Computed values

| Crystal | Symmetry | Method | Result |
|---|---|---|---|
| HfZr2NiCu2In3 | Amm2 | DFT-r2SCAN | elastic constant (C44) 64.4 GPa; elastic constant (C55) 95.2 GPa; elastic constant (C66) 98.6 GPa |
| Nb3Ta2Ti | C2/m | DFT-r2SCAN | absorption of a small sphere in water (400 to 700 nm) 16 μm²/μm³; absorption of a small sphere in water (700 to 1350 nm) 3.4 μm²/μm³ |
| OsMgO4 | Cmmm | DFT-r2SCAN | volume 10.8 Å³/atom |
| GeTaS3 | Pnma | DFT-HSE06 | calculated band gap 0.00 eV |
| Pt12Rh3Mo | P4/mmm | DFT-r2SCAN | magnetisation 0.15 T; spin polarisation at Fermi level -11 % |
| Zn2Ni6N | P4/mmm | DFT-r2SCAN | volume 10.6 Å³/atom |
| Gd2Pb2O7 | Fd-3m | DFT-r2SCAN | nearest neighbours (Pb–O) 2.16 Å; nearest neighbours (Gd–O) 2.33 Å |
| Sr | Fm-3m | DFT-r2SCAN | mean Bader basin volume (Sr) 57.1 Å³ |
| NaNiUS4 | P21/m | DFT-r2SCAN | volume 20.8 Å³/atom |
| WCs3H8 | I-42m | DFT-HSE06 | calculated band gap 2.46 eV |
| IrZrLiGe | F-43m | DFT-r2SCAN | energy above hull 0.0 meV/atom; cohesive energy 5.40 eV/atom; density 9.87 g/cm³; formation energy with spin-orbit coupling -0.824 eV/atom |
| MnCaO2 | Pmmn | r2SCAN+U | quadrupole coupling size (Mn) 24.5 MHz; highest NQR line (Mn) 7.05 MHz |